Calculated properties

## 2H-WSe2 (P63/mmc) with N on 6.25% of the Se sites (2.0×10²¹ cm⁻³), bulk layered crystal, periodic array of neutral dopants, at the undoped r2SCAN+rVV10 lattice, no spin-orbit coupling
LAK on r²SCAN+rVV10 geometries results
remark: not checked against measurements; its carriers are neither clearly free nor bound
ΔEC on doping (host-core aligned): 0.157 eV
spectral weight retained by the conduction band edge: 84 %
nitrogen character of the conduction band edge: 0.6 %